DFT results

1. La2SSeH2 (P-3m1): DFT-PBEsol bulk modulus 83 GPa
2. Rh2OsTa (P4/mmm): BEEF-vdW formation energy -0.41 eV per atom
3. Co2NiAl (P4/mmm): optB88-vdW (remark: doubtful: it includes the strain energy of another functional's geometry) energy of mixing from Ni3Al and Co3Al in the Pm-3m structure 4.807 meV/atom
4. SnHg2GeP4 (I-4): PET-OMat-S (machine-learned potential) volume 24.8 Å³ per atom
5. Al4InSb5 (Imm2): r2SCAN+SOC (remark: doubtful: it includes the strain energy of another functional's geometry) formation energy -0.26 eV per atom
6. BaIr2Si2 (I4/mmm): DFT-PBEsol volume 19.6 Å³ per atom
7. Ti3Ir2AuGa2Al (Amm2): SevenNet-0 (machine-learned potential) volume 15.8 Å³ per atom
8. ZnHgCd2Te4 (P3m1): HISS theoretical band gap 1.34 eV
9. MnLaSi (P4/nmm): DFT (LDA) net magnetic moment 0.56 μB per atom [experiment: saturation moment per atom 0.08 μB (PbFCl type)]
10. HfPtAu2 (P4/mmm): DFT-HSE06 volume 17.8 Å³ per atom
11. Ni2B (P63/mmc): DFT-r2SCAN lowest optical phonon at the zone centre (negative if imaginary) 79.45 cm⁻¹
12. Pd3W2MoHf6 (Cmmm): SevenNet-l3i5 (machine-learned potential) shear modulus (Hill average) 27.88 GPa, Young's modulus (Hill average) 78.87 GPa, highest zone-centre vibration of the computed cell 150.6 cm⁻¹, energy of mixing from Hf2MoPd and Hf2WPd in the P4/mmm structure -2.643 meV/atom, Poisson's ratio (Hill average) 0.414, longitudinal speed of sound in a polycrystal 3.689 km/s